D024 TiPd3 (P63/mmc) | BEEF-vdW | density of states within about 0.4 eV of the Fermi level: 0.632 states/eV per atom
intermetallic Au$_{2}$Ag$_{7}$ (P$\bar{3}$1m, trigonal), substitutional nickel on the gold site (Ni$_{\mathrm{Au}}$), doped with 25% nickel | WC | density of states within about 0.4 eV of the Fermi level: 0.378 states/eV per atom
intermetallic FeIr$_{2}$Pt (I$\bar{4}$m2, tetragonal), substitutional cobalt on the iron site (Co$_{\mathrm{Fe}}$), 1/8 substitution | DFT-PBEsol | density of states within about 0.4 eV of the Fermi level: 1.093 states/eV per atom | spin polarisation near the Fermi level: -10.29 % | net spin moment of the cell: 22.88 μB | largest spin moment on one atom: 2.795 μB
ordered Mg$_{0.5}$Cd$_{0.5}$S$_{0.5}$Se$_{0.5}$ (P4/mmm, tetragonal) | DFT-PBEsol | density of states within about 0.4 eV of the Fermi level: 0.116 states/eV per atom